1. amorphous indium gallium zinc oxide with an atomic ratio of In:Ga:Zn = 1:1:4, Zn atom (bonded to 4 O; 3.97 Å from the defect) at an O vacancy holding two H (charge +2; as one H on metal and a hydroxyl; the missing O was bonded to 4 Zn; nearest metals Zn at 2.0 Å, Zn at 2.3 Å, Zn at 2.3 Å, Zn at 2.3 Å and Zn at 3.5 Å): HSE06 on r²SCAN geometries (remark: such values missed their lab check; a learned potential made the glass) C_Q(⁶⁷Zn) -16.9 MHz
2. amorphous indium gallium zinc oxide with an atomic ratio of In:Ga:Zn = 2:1:3, Zn atom (bonded to 4 O at 1.92 to 2.04 Å), pristine, quenched model 1: r²SCAN with semicore states (remark: such values missed their lab check; a learned potential made the glass) C_Q(⁶⁷Zn) 30.1 MHz
3. amorphous indium gallium zinc oxide with an atomic ratio of In:Ga:Zn = 1:3:2, Zn atom (bonded to 4 O; 2.98 Å from the defect) at an O vacancy holding two H (charge +2; as one H on metal and a hydroxyl; the missing O was bonded to 2 Ga and 1 Zn; nearest metals Ga at 1.7 Å, Zn at 1.9 Å, Ga at 2.5 Å, Ga at 3.1 Å and In at 3.5 Å): r2SCAN (remark: such values missed their lab check; a learned potential made the glass) C_Q(⁶⁷Zn) -27.1 MHz, EFG asymmetry parameter η 0.58
4. amorphous indium gallium zinc oxide with an atomic ratio of In:Ga:Zn = 4:2:3, Zn atom (bonded to 4 O and 1 H; to 4 O without the defect; 1.96 Å from the defect) at interstitial H (charge -1; as H on metal; nearest metals Ga at 1.6 Å, Zn at 2.0 Å, In at 2.7 Å, Zn at 3.0 Å and Zn at 3.3 Å): HSE06 on r²SCAN geometries (remark: such values missed their lab check; a learned potential made the glass; usually not the lowest form at this charge) C_Q(⁶⁷Zn) -21.2 MHz
5. a-InGaZnO4 (cooling rate 270 K/ps), Zn atom (bonded to 4 O; 3.42 Å from the defect) at an O vacancy holding one H (charge -1; as H on metal; the missing O was bonded to 1 In, 1 Ga and 2 Zn; nearest metals Ga at 1.9 Å, Zn at 2.1 Å, In at 2.3 Å, Ga at 2.4 Å and Zn at 2.5 Å): HSE06 on r²SCAN geometries (remark: such values missed their lab check; a learned potential made the glass; metals trap two of the electrons, and in HSE06 such forms are almost never as stable as charge +1) C_Q(⁶⁷Zn) 39.3 MHz
6. amorphous indium gallium zinc oxide with an atomic ratio of In:Ga:Zn = 1:3:6, Zn atom (bonded to 4 O at 1.89 to 2.01 Å), pristine, quenched model 4: r2SCAN (remark: such values missed their lab check; a learned potential made the glass) C_Q(⁶⁷Zn) -18.8 MHz, EFG asymmetry parameter η 0.53
7. a-InZnO (In:Zn = 1:5), Zn atom (bonded to 3 O; to 4 O without the defect; 1.66 Å from the defect) at an O vacancy (charge 0; the missing O was bonded to 4 Zn; nearest metals Zn at 1.4 Å, Zn at 1.7 Å, Zn at 2.1 Å, Zn at 2.5 Å and Zn at 3.6 Å): HSE06 on r²SCAN geometries (remark: such values missed their lab check; a learned potential made the glass) C_Q(⁶⁷Zn) -17.1 MHz
8. amorphous indium gallium zinc oxide with an atomic ratio of In:Ga:Zn = 2:1:1, Zn atom (bonded to 4 O; 3.92 Å from the defect) at an O vacancy holding one H (charge -1; as H on metal; the missing O was bonded to 3 In and 1 Zn; nearest metals Zn at 1.8 Å, In at 2.2 Å, In at 2.7 Å, In at 2.8 Å and In at 3.4 Å): HSE06 on r²SCAN geometries (remark: such values missed their lab check; a learned potential made the glass; it may ionize in a larger cell; metals trap two of the electrons, and in HSE06 such forms are almost never as stable as charge +1) C_Q(⁶⁷Zn) 13.8 MHz